{"formula": "Zr3Ba4O10", "sg": "I4/mmm", "case": "Ba interstitial (Ba_{i}), at the chemical potential limit most favorable to the defect", "xc": "r2SCAN with HSE06 band edges", "remark": "further charges may be stable", "formation energy in the +2 charge state with the Fermi level at the valence band maximum [eV]": -4.08}